Simulation summary

When monoclinic NbTaY$_{2}$O$_{8}$ (space group C2, monoclinic) is calculated with MACE-MPA-0 (machine-learned potential), the Hill shear modulus is 62.74 GPa, the VRH Young's modulus is 164.0 GPa, the polycrystalline Poisson's ratio ν (Hill average) is 0.307, the polycrystalline P-wave velocity is 5.982 km/s, the polycrystalline shear wave velocity is 3.158 km/s and the Debye temperature Θ$_{D}$ from the average sound velocity is 449.9 K.

When zinc-blende ScN (space group F-43m) is calculated with DFT-PBEsol, the Hill shear modulus is 44.24 GPa, the VRH Young's modulus is 120.8 GPa, the stiffness matrix element C11 is 178.6 GPa, the stiffness matrix element C12 is 134.6 GPa and the stiffness matrix element C44 is 70.30 GPa.

When 2H-AlP is calculated with WC, the Hill shear modulus is 44.13 GPa, the VRH Young's modulus is 113.3 GPa, the stiffness matrix element C11 is 152.4 GPa, the stiffness matrix element C12 is 61.51 GPa and the stiffness matrix element C13 is 46.22 GPa.

We ran DFT-PBE on cubic PbTlLi$_{2}$ (space group Fm$\bar{3}$m, cubic) and found that its Hill shear modulus is 11.70 GPa, its VRH Young's modulus is 31.10 GPa, its stiffness matrix element C11 is 38.87 GPa, its stiffness matrix element C12 is 25.99 GPa, its stiffness matrix element C44 is 17.44 GPa and its polycrystalline Poisson's ratio ν (Hill average) is 0.329.

We ran PET-MAD-S 1.6 (machine-learned potential) on trigonal Cd$_{2}$BaP$_{2}$ (space group P$\bar{3}$m1, trigonal) and found that its Hill shear modulus is 31.35 GPa, its VRH Young's modulus is 78.74 GPa, its stiffness matrix element C11 is 101.6 GPa, its stiffness matrix element C12 is 28.74 GPa, its stiffness matrix element C13 is 31.86 GPa and its stiffness matrix element C33 is 95.45 GPa.

We ran DFT (LDA) on willemite-II Si3N4 (space group I-43d) and found that its Hill shear modulus is 151.7 GPa, its VRH Young's modulus is 381.7 GPa and its relative total energy (P63/m phase taken as zero) is 67.48 meV atom⁻¹. Experiment gives Si3N4 (P63/m) a Young's modulus of 310 GPa (ceramic, hot-pressed, Si3N4 > 95%). Experiment gives Si3N4 (β, P63/m) a shear modulus of 123 GPa.

We ran MACE-MPA-0 (machine-learned potential) on trigonal Ga$_{4}$In$_{4}$P$_{3}$As$_{5}$ (space group P3m1, trigonal) and found that its Hill shear modulus is 26.92 GPa, its VRH Young's modulus is 70.13 GPa, its stiffness matrix element C11 is 93.43 GPa, its stiffness matrix element C12 is 45.50 GPa, its stiffness matrix element C13 is 33.09 GPa and its stiffness matrix element C33 is 124.2 GPa.

We ran MACE-MPA-0 (machine-learned potential) on monoclinic AlIn$_{3}$Sc$_{4}$N$_{8}$ (space group Pm, monoclinic) and found that its Hill shear modulus is 110.4 GPa, its VRH Young's modulus is 276.2 GPa, its polycrystalline Poisson's ratio ν (Hill average) is 0.251, its polycrystalline P-wave velocity is 7.513 km/s, its polycrystalline shear wave velocity is 4.330 km/s and its Debye temperature Θ$_{D}$ from the average sound velocity is 630.6 K.

We ran PET-OMat-S (machine-learned potential) on monoclinic ZnCoO$_{2}$ (space group Cm, monoclinic) and found that its Hill shear modulus is 39.35 GPa, its VRH Young's modulus is 107.0 GPa, its polycrystalline Poisson's ratio ν (Hill average) is 0.359, its polycrystalline P-wave velocity is 5.834 km/s, its polycrystalline shear wave velocity is 2.735 km/s and its Debye temperature Θ$_{D}$ from the average sound velocity is 396.7 K.

When trigonal Ga$_{2}$InSb$_{3}$ (space group P3m1, trigonal) is calculated with PET-OMAD-S (machine-learned potential), the Hill shear modulus is 22.88 GPa, the VRH Young's modulus is 58.62 GPa, the stiffness matrix element C11 is 79.29 GPa, the stiffness matrix element C12 is 28.35 GPa, the stiffness matrix element C13 is 24.30 GPa and the stiffness matrix element C33 is 89.13 GPa.

We ran PET-OMat-S+D3(BJ) (machine-learned potential) on BiSb3Se3Te3 (space group R3m) and found that its Hill shear modulus is 18.50 GPa and its VRH Young's modulus is 47.83 GPa.

When orthorhombic Fe$_{2}$Mn$_{2}$N (space group Pmma, orthorhombic) is calculated with MACE-MPA-0 (machine-learned potential), the Hill shear modulus is 90.47 GPa and the VRH Young's modulus is 227.3 GPa.

When trigonal Al$_{3}$PAsSb (space group P3m1, trigonal) is calculated with DFT (LDA), the Hill shear modulus is 37.50 GPa, the VRH Young's modulus is 95.52 GPa, the stiffness matrix element C11 is 126.4 GPa, the stiffness matrix element C12 is 44.10 GPa and the stiffness matrix element C13 is 38.13 GPa.

We ran EAM (force field) on TiTaAl6 (space group Cmmm) and found that its Hill shear modulus is 21.10 GPa, its VRH Young's modulus is 58.96 GPa, its polycrystalline Poisson's ratio ν (Hill average) is 0.397, its polycrystalline P-wave velocity is 5.062 km/s, its polycrystalline shear wave velocity is 2.089 km/s and its Debye temperature Θ$_{D}$ from the average sound velocity is 274.9 K.

When hexagonal close-packed Ag is calculated with SevenNet-0 (machine-learned potential), the Hill shear modulus is 17.77 GPa, the VRH Young's modulus is 50.06 GPa, the stiffness matrix element C11 is 116.5 GPa, the stiffness matrix element C12 is 81.78 GPa, the stiffness matrix element C13 is 75.10 GPa and the stiffness matrix element C33 is 121.4 GPa. Experiment gives Ag (Fm-3m) a Young's modulus of 78 GPa. Experiment gives Ag (fcc, Fm-3m) a shear modulus of 30.3 GPa.

When tetragonal YScN$_{2}$ (space group P4/mmm, tetragonal) (fixed ScInN$_{2}$ cell) is calculated with MACE-MPA-0 (machine-learned potential), the Hill shear modulus is 162.6 GPa, the VRH Young's modulus is 395.5 GPa, the stiffness matrix element C11 is 455.2 GPa, the stiffness matrix element C12 is 148.8 GPa, the stiffness matrix element C13 is 106.4 GPa and the stiffness matrix element C33 is 460.8 GPa.